Calculated properties

[DFT (r2SCAN)] In-Ga-Zn oxide (amorphous, 3:2:1 metal atomic ratio), O atom (bonded to 2 In and 1 Ga; 3.71 Å from the defect) at interstitial H (charge -1; as H on metal; nearest metals Zn at 1.7 Å, In at 1.8 Å, In at 2.6 Å, In at 3.3 Å and Ga at 3.7 Å) (remark: such values missed their lab check; a learned potential made the glass; usually not the lowest form at this charge): quadrupole coupling C_Q of ¹⁷O = 5.83 MHz, field-gradient asymmetry η = 0.14
[HSE06 on r2SCAN geometries] amorphous Ga-Zn mixed oxide with a molar Ga-to-Zn ratio of 1:2, O atom (bonded to 4 Zn; 3.13 Å from the defect) at interstitial H (charge -1; as a hydroxyl; nearest metals Zn at 2.3 Å, Zn at 2.4 Å, Zn at 2.4 Å, Zn at 2.7 Å and Ga at 2.9 Å) (remark: such values missed their lab check; a learned potential made the glass; it may ionize in a larger cell; metals trap two of the electrons, and in HSE06 such forms are almost never as stable as charge +1; includes a lasting rearrangement of the glass): quadrupole coupling C_Q of ¹⁷O = 2.18 MHz
[LAK on r2SCAN geometries] amorphous In-Ga mixed oxide with a molar In-to-Ga ratio of 1:5, O atom (bonded to 3 Ga at 1.83 to 1.95 Å) (the highest in coupling of 3 such), quenched structure 7, no defects (remark: such values missed their lab check; a learned potential made the glass; the sign means little, as η is near 1): quadrupole coupling C_Q of ¹⁷O = 5.32 MHz
[LAK on r2SCAN geometries] amorphous In-Ga mixed oxide with a molar In-to-Ga ratio of 2:1, O atom (bonded to 2 In and 1 Ga at 1.87 to 2.21 Å), quenched structure 4, no defects (remark: such values missed their lab check; a learned potential made the glass): quadrupole coupling C_Q of ¹⁷O = 2.84 MHz
[HSE06 on r2SCAN geometries] amorphous In-Ga mixed oxide with a molar In-to-Ga ratio of 1:2, O atom (bonded to 1 In and 2 Ga; 2.64 Å from the defect) at an O vacancy holding two H (charge +2; as one H on metal and a hydroxyl; the missing O was bonded to 2 In and 1 Ga; nearest metals Ga at 1.9 Å, In at 2.7 Å, Ga at 3.0 Å, Ga at 3.2 Å and In at 3.4 Å) (remark: such values missed their lab check; a learned potential made the glass): quadrupole coupling C_Q of ¹⁷O = 5.85 MHz
[LAK on r2SCAN geometries] amorphous Ga-Zn mixed oxide with a molar Ga-to-Zn ratio of 5:1, O atom (bonded to 1 Ga and 2 Zn; to 2 Ga and 2 Zn without the defect; 2.28 Å from the defect) at an O vacancy (charge 0; the missing O was bonded to 2 Ga and 1 Zn; nearest metals Ga at 1.2 Å, Ga at 1.6 Å, Zn at 2.5 Å, Ga at 3.1 Å and Ga at 3.3 Å) (remark: such values missed their lab check; a learned potential made the glass): quadrupole coupling C_Q of ¹⁷O = 3.68 MHz
[HSE06 on r2SCAN geometries] In-Ga-Zn oxide (amorphous, 1:3:6 metal atomic ratio), O atom (bonded to 1 In, 2 Ga and 1 Zn; 3.72 Å from the defect) at interstitial H (charge -1; as a hydroxyl; nearest metals Zn at 2.5 Å, Ga at 2.5 Å, Zn at 2.5 Å, Ga at 2.7 Å and Zn at 3.0 Å) (remark: such values missed their lab check; a learned potential made the glass; metals trap two of the electrons, and in HSE06 such forms are almost never as stable as charge +1; includes a lasting rearrangement of the glass; the sign means little, as η is near 1): quadrupole coupling C_Q of ¹⁷O = 3.73 MHz
[DFT (r2SCAN)] In-Ga-Zn oxide (amorphous, 1:4:1 metal atomic ratio), O atom (bonded to 1 In and 2 Ga; 2.76 Å from the defect) at an O vacancy (charge +2; the missing O was bonded to 1 In, 1 Ga and 1 Zn; nearest metals Ga at 2.4 Å, Zn at 2.6 Å, In at 2.6 Å, Ga at 2.8 Å and Ga at 2.9 Å) (remark: such values missed their lab check; a learned potential made the glass): quadrupole coupling C_Q of ¹⁷O = 5.73 MHz, field-gradient asymmetry η = 0.27
[DFT (r2SCAN)] amorphous In-Zn mixed oxide with a molar In-to-Zn ratio of 5:1, O atom (bonded to 2 In and 2 Zn; 2.50 Å from the defect) at an O vacancy holding one H (charge +1; as H on metal; the missing O was bonded to 3 In and 1 Zn; nearest metals In at 1.8 Å, In at 2.0 Å, Zn at 2.2 Å, In at 2.4 Å and In at 3.4 Å) (remark: such values missed their lab check; a learned potential made the glass; includes a lasting rearrangement of the glass; the sign means little, as η is near 1): quadrupole coupling C_Q of ¹⁷O = -2.99 MHz, field-gradient asymmetry η = 0.93
[HSE06 on r2SCAN geometries] amorphous Ga-Zn mixed oxide with a molar Ga-to-Zn ratio of 1:1, O atom (bonded to 1 Ga and 3 Zn; 3.73 Å from the defect) at interstitial H (charge -1; as a hydroxyl; nearest metals Ga at 2.5 Å, Ga at 2.6 Å, Zn at 2.6 Å, Zn at 2.9 Å and Zn at 3.4 Å) (remark: such values missed their lab check; a learned potential made the glass; metals trap two of the electrons; includes a lasting rearrangement of the glass): quadrupole coupling C_Q of ¹⁷O = -2.22 MHz
[HSE06 on r2SCAN geometries] amorphous In-Ga mixed oxide with a molar In-to-Ga ratio of 3:1, O atom (bonded to 3 In; 2.80 Å from the defect) at interstitial H (charge -1; as H on metal; nearest metals In at 1.8 Å, In at 2.1 Å, In at 2.8 Å, In at 2.9 Å and In at 3.5 Å) (remark: such values missed their lab check; a learned potential made the glass; usually not the lowest form at this charge): quadrupole coupling C_Q of ¹⁷O = 5.68 MHz
[DFT (r2SCAN)] amorphous Ga-Zn mixed oxide with a molar Ga-to-Zn ratio of 2:1, O atom (of a hydroxyl; neighbours Ga at 1.86 Å (which has 3 O), Zn at 2.05 Å (4 O); H at 1.005 Å; 1.01 Å from the defect) at an O vacancy holding two H (charge +2; as one H on metal and a hydroxyl; the missing O was bonded to 2 Ga and 2 Zn; nearest metals Ga at 1.7 Å, Ga at 2.3 Å, Zn at 2.4 Å, Zn at 2.5 Å and Ga at 3.5 Å) (remark: such values missed their lab check; a learned potential made the glass): quadrupole coupling C_Q of ¹⁷O = 4.52 MHz, field-gradient asymmetry η = 0.71
[LAK on r2SCAN geometries] amorphous In-Ga-Zn oxide (In:Ga:Zn = 2:3:1), O atom (bonded to 2 Ga and 1 Zn; 3.69 Å from the defect) at an O vacancy (charge +2; the missing O was bonded to 2 Ga and 1 Zn; nearest metals Ga at 2.0 Å, Zn at 2.1 Å, Zn at 2.7 Å, Ga at 3.2 Å and Ga at 3.2 Å) (remark: such values missed their lab check; a learned potential made the glass; includes a lasting rearrangement of the glass): quadrupole coupling C_Q of ¹⁷O = 3.55 MHz
[HSE06 on r2SCAN geometries] amorphous In-Zn mixed oxide with a molar In-to-Zn ratio of 1:3, O atom (bonded to 4 Zn; 3.71 Å from the defect) at interstitial H (charge -1; as a hydroxyl; nearest metals Zn at 2.3 Å, Zn at 2.5 Å, Zn at 2.7 Å, In at 2.7 Å and In at 2.7 Å) (remark: such values missed their lab check; a learned potential made the glass; it may ionize in a larger cell; metals trap two of the electrons, and in HSE06 such forms are almost never as stable as charge +1): quadrupole coupling C_Q of ¹⁷O = 3.55 MHz